Compound, Space group, Theory, Theoretical density [g/cc], Signed distance to the hull of all other phases (positive above) [meV per atom], Cohesive energy Ec [eV per atom]
Cs8Fe2O3Se4, P-3m1, r2SCAN+rVV10, 4.52, 16, 3.53